DFT results

DFT-r2SCAN gives orthorhombic Pt2MoSi3 (space group Pmc21) a bulk modulus of 208 GPa.

DFT-r2SCAN gives orthorhombic Zn2CaLi4 (space group Cmmm) a bulk modulus of 23 GPa.

r²SCAN+rVV10 predicts that monoclinic As2Se3 (space group C2/m) has a bulk modulus of 28 GPa. In experiments on As2Se3 (amorphous), the bulk modulus is 14.37 GPa (298 K, adiabatic).

r²SCAN+rVV10 predicts that tetragonal ordered Cd0.2Zn0.8Te (space group I-4) has a bulk modulus of 50 GPa.

DFT-r2SCAN gives tetragonal Pt4YCa3 (space group I4/mmm) a bulk modulus of 85 GPa.

r²SCAN+rVV10 predicts that BiCuTe2 (space group P3m1) has a bulk modulus of 56 GPa.

r²SCAN+rVV10 gives half-Heusler SnPtHf a bulk modulus of 158 GPa.

r²SCAN+U gives monoclinic V2FeO6 (space group C2/m) a bulk modulus of 55 GPa.

r²SCAN+rVV10 gives CsBi3Se5 (space group Pnma) a bulk modulus of 28 GPa.

r²SCAN+rVV10 gives trigonal Na2ZrO6H6 (space group P-3) a bulk modulus of 36 GPa.

r²SCAN+rVV10 predicts that triclinic SnCsSe3 (space group P-1) has a bulk modulus of 17 GPa.

DFT-r2SCAN predicts that Ni6O7 (space group P-1) has a bulk modulus of 182 GPa.

DFT-r2SCAN gives orthorhombic Au2PdY (space group Pmmn) a bulk modulus of 126 GPa.

DFT-r2SCAN predicts that rhombohedral AlInZn3O6 (space group R3m) has a bulk modulus of 171 GPa.

DFT-r2SCAN predicts that triclinic FeSi4P4 (space group P1) has a bulk modulus of 120 GPa.

DFT-r2SCAN gives monoclinic InPd2Te (space group P21/c) a bulk modulus of 84 GPa.